DFT results

When FeSi5 (I4/mcm, tetragonal) (fixed FeGa5 cell) is calculated with DFT-r2SCAN, the DOS near EF (about ±0.4 eV) is 0.315 states/eV per atom, the spin polarization near the Fermi level is 47.92 % and the max. atomic spin moment ms is 2.253 μB. We ran DFT-r2SCAN on Fe7SnAl4 (P-3m1, trigonal) and found that its DOS near EF (about ±0.4 eV) is 0.628 states/eV per atom, its spin polarization near the Fermi level is -53.39 % and its max. atomic spin moment ms is 2.698 μB. When Fe2Te (C2/m) is calculated with DFT-r2SCAN, the DOS near EF (about ±0.4 eV) is 0.546 states/eV per atom, the spin polarization near the Fermi level is -34.44 % and the max. atomic spin moment ms is 2.994 μB. When CrTiN2 (Cm, monoclinic) is calculated with DFT-PBEsol, the DOS near EF (about ±0.4 eV) is 0.501 states/eV per atom and the max. atomic spin moment ms is 1.840 μB. We ran HISS on CoPt2Ni8 (C2/m, monoclinic) (-0.5% biaxial strain parallel to (010)) and found that its DOS near EF (about ±0.4 eV) is 0.269 states/eV per atom, its spin polarization near the Fermi level is -22.90 % and its max. atomic spin moment ms is 1.962 μB. When Sc2Co3Ir3B4 (P6/mmm) is calculated with mBEEF, the DOS near EF (about ±0.4 eV) is 0.376 states/eV per atom, the spin polarization near the Fermi level is 25.42 % and the max. atomic spin moment ms is 0.683 μB. We ran MGGAC on Sc2Ni2Se7 (Fd-3m, cubic) and found that its DOS near EF (about ±0.4 eV) is 0.335 states/eV per atom. When body-centered tetragonal In is calculated with DFT-r2SCAN, the DOS near EF (about ±0.4 eV) is 0.410 states/eV per atom.